Computed values

hexagonal WSe2(0001)/cubic Rb2S(111) heterojunction
functional: r2SCAN+rVV10 with HSE06 band edges
VBO (WSe2 relative to Rb2S): -0.32 eV
CBO (WSe2 relative to Rb2S): -1.86 eV

CoGa on Si(111)
functional: r2SCAN with HSE06 band edges
remark: this method failed its lab check
electron Schottky barrier: 0.48 eV
hole Schottky barrier: 0.64 eV

TiO2(101) (P42/mnm)/monoclinic ZnSiO3(100) interface
functional: r2SCAN+rVV10
work of interfacial separation: 1.38 J/m^2
shortest nearest-neighbor distance across the interface: 1.92 angstrom
interface dipole Δ: 1.48 eV

cubic GaSb(110)/chalcopyrite CuInTe2(110) heterojunction
functional: r2SCAN+rVV10 with dielectric-dependent hybrid r2SCAN band edges
VBO (GaSb relative to CuInTe2): 0.25 eV

C2/m TaSb2(001) on F-43m AlAs(100)
functional: r2SCAN+rVV10
shortest nearest-neighbor distance across the interface: 2.60 angstrom
interface dipole Δ: -0.73 eV

Mg2Y on 3C-SiC(001)
functional: r2SCAN with HSE06 band edges
remark: this method failed its lab check
electron Schottky barrier: 0.18 eV
hole Schottky barrier: 2.05 eV

NiGe(101)/Ge(111) contact with Sn dopant atoms on interfacial Ge sites, 1.79×10¹⁴ cm⁻²
functional: hybrid DFT (HSE06)
remark: an idealized interface; the same calculation in r2SCAN failed its lab check
n-type Schottky barrier ΦBn: 0.45 eV
valence-band Schottky barrier: 0.30 eV

LaAl0.75Y0.25O3–KNbO3 heterointerface (substrate: SrTiO3(001))
functional: a dielectric-dependent hybrid + SOC
VBO (LaAl0.75Y0.25O3 relative to KNbO3): -0.008 eV
calculated bandgap of LaAl0.75Y0.25O3: 6.404 eV
calculated bandgap of KNbO3: 2.983 eV

Pt(111) on N-ended Ta2N(11−21) (ε-Fe2N structure)
functional: r2SCAN+rVV10
metal–substrate distance: 1.73 angstrom

cubic InP(110)/hexagonal Al5C3N(0001) interface
functional: r2SCAN+rVV10
work of interfacial separation: 0.48 J/m^2
shortest nearest-neighbor distance across the interface: 2.52 angstrom
interface dipole Δ: 0.61 eV

P4/nmm LaOCl(001) on I-4 ZnAl2Te4(100)
functional: r2SCAN+rVV10 with HSE06 band edges
VBO (LaOCl relative to ZnAl2Te4): -1.39 eV
CBO (LaOCl relative to ZnAl2Te4): 2.02 eV

monoclinic SrBiO3(010)/orthorhombic SrZrO3(001) heterojunction
functional: r2SCAN+rVV10 with HSE06 band edges
VBO (SrBiO3 relative to SrZrO3): 1.82 eV
CBO (SrBiO3 relative to SrZrO3): -2.40 eV

Pb(111) on PbWO4(101) (scheelite structure)
functional: r2SCAN+rVV10 with HSE06 band edges
electron Schottky barrier: 1.78 eV

orthorhombic BiInO3(100)/cubic CdTe(110) heterojunction
functional: r2SCAN+rVV10 with HSE06 band edges
VBO (BiInO3 relative to CdTe): -1.67 eV

Sn on 6H-SiC(000-1)
functional: r2SCAN with HSE06 band edges
remark: this method failed its lab check
electron Schottky barrier: 1.74 eV
hole Schottky barrier: 1.17 eV

CsCl-type YAg(111)/3C-Ag(111) interface
functional: r2SCAN+rVV10
work of interfacial separation: 2.13 J/m^2
shortest nearest-neighbor distance across the interface: 2.77 angstrom
work function of YAg minus that of Ag: -1.03 eV

single-layer ZrSe2 contacted by HfN(100)
functional: r2SCAN+rVV10 with HSE06 band edges
remark: this method failed a lab check: a barrier's change between two contacts, against spectra
electron Schottky barrier: 0.189 eV
hole Schottky barrier: 0.853 eV

ZrPd3/Ga2AsSb(001) stack
functional: r2SCAN with HSE06 band edges
remark: this method failed its lab check
electron Schottky barrier: 0.10 eV
hole Schottky barrier: 0.31 eV

MoN/AlN(0001) stack
functional: r2SCAN with HSE06 band edges
remark: this method failed its lab check
electron Schottky barrier: 2.89 eV
hole Schottky barrier: 2.72 eV

hexagonal Be(0001)/hexagonal La(0001) interface
functional: r2SCAN+rVV10
work of interfacial separation: 2.81 J/m^2
shortest nearest-neighbor distance across the interface: 2.80 angstrom
work function of Be minus that of La: 2.02 eV

SiGe covered by Si0.7Hf0.3O2
functional: dielectric-dependent PBE0
remark: a learned potential made the glass; this method failed its lab check
calculated band-gap energy of the gate insulator: 8.446 eV

AuZn on diamond(001)
functional: r2SCAN with HSE06 band edges
remark: this method failed its lab check
electron Schottky barrier: 4.72 eV
hole Schottky barrier: 0.58 eV

trigonal Ta2C(01-11)/orthorhombic Sn2S3(001) interface
functional: r2SCAN+rVV10
shortest nearest-neighbor distance across the interface: 2.40 angstrom
interface dipole Δ: -0.59 eV

Na as an interstitial at the interface of Si0.5Ge0.5 on Ge(001), 1.55×10¹⁴ per cm²
functional: hybrid DFT (HSE06)
remark: the alloy is an ordered stand-in
dopant segregation energy (interface minus Ge bulk): -0.06 eV
dopant energy at the interface relative to that in bulk Si0.5Ge0.5: -0.02 eV
partition energy in Si0.5Ge0.5 relative to Ge: -0.03 eV